Calculated properties

low-density a-InGaZnO4 model with ρ = 4.75 g·cm⁻³, Ga atom (bonded to 4 O; 3.14 Å from the defect) at interstitial H (charge -1; as a hydroxyl; nearest metals In at 2.6 Å, Zn at 2.7 Å, In at 2.7 Å, Ga at 3.0 Å and Ga at 3.1 Å) / r2SCAN (remark: such values missed their lab check; a learned potential made the glass; metals trap two of the electrons, and in HSE06 such forms are almost never as stable as charge +1) / ⁷¹Ga quadrupolar coupling constant C_Q 28.2 MHz / EFG tensor asymmetry 0.41